Computed values

PET-OMat-S (machine-learned potential) predicts that MnPd₁₁ [Immm, #71] (remark: not the ground state) has an isotropic shear modulus μ (Hill approximation) of 45.97 GPa, an aggregate Young's modulus Y (VRH) of 124.0 GPa, a Poisson's ratio (Hill) of 0.349, a polycrystalline P-wave velocity of 4.213 km s⁻¹, a transverse acoustic velocity vT in polycrystalline form of 2.030 km s⁻¹ and a Debye characteristic temperature from elastic data of 274.3 K. MACE-MPA-0 (machine-learned potential) predicts that Ca₂Ni₂Al [Immm, #71] has an isotropic shear modulus μ (Hill approximation) of 31.25 GPa, an aggregate Young's modulus Y (VRH) of 76.20 GPa, a Poisson's ratio (Hill) of 0.219, a polycrystalline P-wave velocity of 4.836 km s⁻¹, a transverse acoustic velocity vT in polycrystalline form of 2.900 km s⁻¹ and a Debye characteristic temperature from elastic data of 351.5 K. PET-OMat-S (machine-learned potential) predicts that La₄Pt₃Zn [Pmm2, #25] has an isotropic shear modulus μ (Hill approximation) of 16.47 GPa, an aggregate Young's modulus Y (VRH) of 45.80 GPa, a Poisson's ratio (Hill) of 0.390, a polycrystalline P-wave velocity of 3.083 km s⁻¹, a transverse acoustic velocity vT in polycrystalline form of 1.310 km s⁻¹ and a Debye characteristic temperature from elastic data of 148.7 K. EAM (force field) predicts that Ta7W5 [Cmmm] has an isotropic shear modulus μ (Hill approximation) of 96.75 GPa, an aggregate Young's modulus Y (VRH) of 255.1 GPa, a Poisson's ratio (Hill) of 0.318, a polycrystalline P-wave velocity of 4.512 km s⁻¹, a transverse acoustic velocity vT in polycrystalline form of 2.330 km s⁻¹ and a Debye characteristic temperature from elastic data of 302.2 K.